Computed values

1. HfTiSn2C4 (space group No. 156): DFT-r2SCAN energy of formation 0.18 eV per atom
2. Mg3Zn2S4Te (space group No. 1): OFR2 (remark: doubtful: it includes the strain energy of another functional's geometry) energy of formation -1.12 eV per atom
3. Cu8Ag (space group No. 139): DFT-r2SCAN energy of formation 0.05 eV per atom
4. HfW4Se10 (space group No. 164): rVV10 energy of formation -0.38 eV per atom